First-principles data

an uncharged 180° domain wall in an NbOI2-type monolayer of NbOFCl (F above, Cl below) (started within a pair of chains, two walls per 4 cells) was studied in r2SCAN+rVV10 (remark: not checked against measurements; the wall may be at a saddle, and functionals differ widely), where its domain-wall energy per unit length (negative when stripes are favoured) equals -0.38 meV/Å, its domain-wall width estimated from the steepest between-row gradient equals 2.8 Å and its ratio of the peak polar displacement between domain walls to that of the monodomain layer equals 1.02.

The Sc_Hf-V_O complex in ZrHfO4 (space group Pc, #7) (polar orthorhombic polymorph, (001) planes occupied alternately by hafnium and zirconium, defect of net charge +1 at the oxygen position 2.04 to 2.13 Å from 2 Hf and 2.17 Å from 1 Zr) was studied in r²SCAN, where its 2-atom average of the O net atomic charge (Bader) at 3.1 Å from the defect center equals -1.32 e, its Bader charge of one Zr atom 3.2 Å from the defect center equals 2.63 e, its Bader charge of one O atom 3.2 Å from the defect center equals -1.32 e, its Bader charge of one Hf atom 3.2 Å from the defect center equals 2.60 e, its Bader charge of one O atom 3.3 Å from the defect center equals -1.36 e and its Bader charge of one O atom 3.4 Å from the defect center equals -1.34 e.

Within HSE06 ΔSCF on r2SCAN geometries, the C_As-Si_Al complex in B3 AlAs (charge 0, atom: Si with 1 C at 1.90 Å and 3 As at 2.45 Å, part of the defect) (remark: such values missed their lab check; one k-point can split like atoms by about 0.3 eV; the frozen core may make Si's shifts 10 to 20% too large) is found to have a Si 2p core-level binding energy shift relative to substitutional Si on the Al site in charge state +1 of -0.24 eV.

Within GGA-PBEsol, a single gold atom on the (100) face of tungsten (remark: the same calculation in r2SCAN+rVV10 missed its lab check on barriers) is found to have a hopping barrier along the easiest diffusion direction of 0.514 eV and an activation energy for adatom hopping in the second easiest direction of 0.553 eV.